Simulation summary

LAK on r2SCAN geometries predicts that a Zn atom (bonded to 3 O and 1 H; to 4 O without the defect; 1.57 Å from the defect) at an O vacancy holding one H (charge -1; as H on metal; the missing O was bonded to 2 Ga and 1 Zn; nearest metals Zn at 1.6 Å, Ga at 1.8 Å, Ga at 1.9 Å, Zn at 3.2 Å and In at 3.3 Å) in non-crystalline InGaZnO4 (remark: such values missed their lab check; a learned potential made the glass; it may ionize in a larger cell; metals trap two of the electrons, and in HSE06 such forms are almost never as stable as charge +1) has a quadrupole coupling C_Q of ⁶⁷Zn of 18.9 MHz.